Simulation summary

According to RPBE//r2SCAN+rVV10, the reaction CH3* → CH2* + H* (decomposition of an adsorbed fragment; the group's H moves to a surface Si atom that is bonded to its site, and its C atom bonds to a surface Si atom that is bonded to its site) at neighbouring atoms of two dimers in one row (Si-CH3 and Si-H) on otherwise clean Si(001)-(2×1) (2.36 nm² cell) (remark: not checked against measurements; a state with two lone dangling bonds may have a lower, spin-polarized form) has a reaction energy of 0.41 eV.
At the r²SCAN level, N at a vacancy of Si near Si on Ti's site in Ti5Si3 (P6_3/mcm) (replacing one 4d Ti atom) (remark: not checked against measurements; probably only metastable against splitting into two defects) shows a formation energy relative to that of interstitial N next to a vacancy of Ti, vacancy on the 4d Ti site of -0.42 eV.